DFT results

* PbSnSeTe (Pmm2), ε_biax = +1.2% in the (001) plane: r²SCAN longest distance from Pb to its first shell of neighbours 3.279 Å, strain normal to the (001) plane -0.772 %